Calculated properties

optB88-vdW//rev-vdW-DF2 run on Si2H6/Si-terminated Mo3Si(110) with an Br precoverage of 7.4 nm⁻², 1.35 nm² of surface per periodic cell (remark: the same calculation in rev-vdW-DF2 missed its lab check on clean surfaces; an adsorbate has partly split; it binds differently on the clean surface) finished: change in adsorption energy from the clean surface (positive if weaker) = 1.12 eV
ωB97M-V//ωB97X-D3(BJ) run on gas-phase ligand-exchange intermediate (reactants HfI4 + BCl3, products HfClI3 + BCl2I), singlet state, old and new bonds both present (remark: not checked against measurements) finished: enthalpy at 298 K relative to the separated reactants = -0.1 kJ/mol
PBEsol on r2SCAN geometries run on RuAl [Pm-3m], Os diffusion by exchange with a vacancy, on the Ru sublattice, in a pair with one Ru vacancy (remark: the same calculation in r2SCAN missed its lab check) finished: activation energy of diffusion at a fixed vacancy concentration = 2.67 eV
HSE06 on r2SCAN geometries run on Si(100)-(2×1), with one Br on each dimer atom, recoil ejection of SiBr from the surface, kick along the outward normal to the group SiBr as a whole, which has 3 Si-Si bonds to the surface and whose Si lies 2.10 Å below the highest atom, 1.18 nm² cell at 0 K (remark: the same calculation in r2SCAN missed its lab check on differences between elements' cohesive energies) finished: frozen-atom removal energy (to take neutral SiBr far away with every atom frozen) = 6.19 eV
RPBE//r2SCAN+rVV10 run on clean InP(110) surface after uptake of 4.1 O atoms/nm², removal of one surface atom as PO(g), simulation cell with a 1.47 nm² cross-section parallel to the surface (remark: not checked against measurements; a rebuilt layer, which a real surface needn't reach; an upper bound) finished: removal energy (at the easiest site found, with any ligands taken from the surface) = 3.75 eV
HSE06 on r2SCAN+rVV10 geometries run on antipolar o-HfO2 (Pbca) with 6.25% of cation sites occupied by Y and 6.25% by Nb, coherent with the (001) plane of the polar phase at 0% biaxial strain, in its own most stable orientation, one SQS supercell (Hf28Y2Nb2O64) (remark: not checked against measurements) finished: highest filled level relative to the polar Pca21 film's (aligned at the anions) = -0.12 eV, lowest empty level relative to the polar Pca21 film's (aligned at the anions) = -0.07 eV
r2SCAN+rVV10 run on a 6-atom Sn cluster on monolayer MoSe2, lowest heaped or upright form finished: shortest Sn-Sn distance within the cluster = 2.87 Å, shortest distance to a surface Se atom = 3.43 Å, net Bader charge on the cluster = 0.14 e, net Hirshfeld spin moment on the cluster = 0.0 μB, adhesion energy against the free cluster frozen in this shape (positive if bound) = 0.71 eV
HSE06-D3(BJ)//r2SCAN+rVV10 run on H-covered Ge(110) with one adatom bound to each topmost Ge, etch step (*Ge)(*GeH)2Ge• + BCl3(g) → (*Ge)(*GeH)2GeCl + BCl2(g) (the dangling bond taking Cl from BCl3), computational cell spanning 1.36 nm² in the surface plane (remark: not checked against measurements) finished: adsorption energy before reaction (negative if bound) = -0.43 eV, reaction energy (from the separated reactants to the separated products) = 1.25 eV
rev-vdW-DF2 run on the reaction NiI* → Ni* + I* on Al-terminated Ni2Al3(10-11) finished: Ni-I distance in the transition state (breaking bond) = 4.10 Å, magnitude of the transition state's imaginary frequency (rigid slab) = 15 cm-1, net Bader charge on the adsorbate in the transition state = -2.49 e, zero-point correction to the forward barrier = -0.01 eV
r²SCAN run on a-InGaZnO (In:Ga:Zn = 1:3:2), O atom (bonded to 2 Ga and 1 Zn; 3.01 Å from the defect) at an O vacancy holding one H (charge +1; as H on metal; the missing O was bonded to 1 Ga and 3 Zn; nearest metals Zn at 1.9 Å, Zn at 1.9 Å, Ga at 2.4 Å, Zn at 3.0 Å and Ga at 3.4 Å) (remark: not checked against measurements; a learned potential made the glass; without the cell's charged background, about 0.2 eV higher per unit of positive charge; with the core hole its sign may differ) finished: initial-state O 1s binding-energy shift (relative to its element's mean in the defect-free film) = 0.10 eV, initial-state O 1s binding-energy shift (relative to the same atom without the defect) = -0.12 eV
PW6B95-D3(BJ)//ωB97X-D3(BJ) run on gas-phase abstraction Cu(P(CH3)3)Cp + NH2 → Cu(P(CH2)(CH3)2)Cp + NH3 (remark: the same calculation in ωB97M-V missed its lab check on transition metals' reaction enthalpies) finished: reaction enthalpy at 298 K = -30.8 kJ/mol
r2SCAN+rVV10//rev-vdW-DF2 run on reaction Ni(tmeda)Cl2(g) + 3 Al(CH3)3(g) → NiAl(s) + 2 Al(CH3)2Cl(g) + tmeda(g) + 5 CH3(g), tmeda: tetramethylethylenediamine (remark: this method missed its lab check, putting depositions too far uphill) finished: electronic reaction energy = 5.71 eV, reaction free energy with each gas at 1 bar (200 °C) = 2.39 eV, reaction free energy with each gas at 1 bar (300 °C) = 1.81 eV, reaction free energy with each gas at 1 bar (400 °C) = 1.23 eV